- Sr3PbGe2Se8 (C2): PBEsol direction-averaged hole mass mh (harmonic mean) 0.854 m_0, energy relative to the composition-weighted average of Sr2GeSe4 and Pb2GeSe4 in their Ama2 forms 0.540 meV atom⁻¹
- hafnium silicate (#109): r²SCAN direction-averaged hole mass mh (harmonic mean) 1.728 m_0
- Au2SnF8 (#2), 2D sheet, 1L: r2SCAN+D3(BJ)-ATM (remark: doubtful) direction-averaged hole mass mh (harmonic mean) 6.223 m_0
- PbThI5Br (#9): r²SCAN direction-averaged hole mass mh (harmonic mean) 0.591 m_0, largest normal-mode wavenumber at the simulation cell's Brillouin-zone center 179.3 1/cm, energy relative to the composition-weighted average of ThPbI6 and ThPbBr6 in their P-31c forms 2.662 meV atom⁻¹
- zirconium disulfide (#166): r2SCAN+D3(BJ)-ATM direction-averaged hole mass mh (harmonic mean) 0.808 m_0
- CaO4Cl2 (Ccce): rVV10 direction-averaged hole mass mh (harmonic mean) 3.269 m_0
- RaI4 (#2): PBEsol direction-averaged hole mass mh (harmonic mean) 0.993 m_0, Voigt–Reuss–Hill shear modulus 5.43 GPa, Young's modulus E in the Hill approximation 14.35 GPa, Poisson's ratio (Voigt–Reuss–Hill average) 0.323, longitudinal sound speed in the polycrystalline material 1.901 km s⁻¹
- Sn3Bi2LaO6Br3 (#8): PBEsol direction-averaged hole mass mh (harmonic mean) 1.128 m_0, energy relative to the composition-weighted average of LaSnO2Br and BiSnO2Br in their Fmm2 forms -3.642 meV atom⁻¹